First-principles data

ThCr2Si2-type BaRu2As2 [I4/mmm] by DFT (r2SCAN) → energy of formation -0.81 eV per atom
Ba2NiRhSi2 [P-4m2, No. 115] by r²SCAN+rVV10 → energy of formation -0.65 eV per atom
rhombohedral La2CoMnO6 by r²SCAN+U → energy of formation -2.84 eV per atom
LaTi0.5Y0.5O3 [Pnma], random alloy by r²SCAN+U → energy of formation -3.68 eV per atom
rock-salt ThSb by r²SCAN+rVV10 → energy of formation -1.09 eV per atom
La2NiPt0.25Ti0.75O6 [P2_1/c, No. 14], random solid solution by r²SCAN+U → energy of formation -3.05 eV per atom
Ti2InN0.75C0.25 [P6_3/mmc, No. 194], random solid solution by DFT (r2SCAN) → energy of formation -1.12 eV per atom
1T-ZrSe2 [P-3m1, No. 164] by r²SCAN+rVV10 → energy of formation -1.57 eV per atom
CaAu2O4 [I4_1/a, No. 88] by DFT (r2SCAN) → energy of formation -1.24 eV per atom
Mn0.5Fe0.5SiO3 [P2_1/c, No. 14], random solid solution by r²SCAN+U → energy of formation -2.59 eV per atom
Hf0.5Zr0.5Se3 [P2_1/m, No. 11], random solid solution by r²SCAN+rVV10 → energy of formation -1.21 eV per atom
RuSiGe (Ge fraction 0.109) [P2_13, No. 198], random solid solution by DFT (r2SCAN) → energy of formation -0.61 eV per atom